crystal & space group & case & method & E$_f$ [eV atom⁻¹] \\
\hline
trigonal ZnS$_2$O$_6$Cl$_2$ & P$\bar{3}$ & - & r²SCAN+rVV10 & -1.30 \\
CuSc$_{0.633}$In$_{0.367}$O$_2$ & R$\bar{3}$m & random-alloy phase & DFT-r2SCAN & -2.11 \\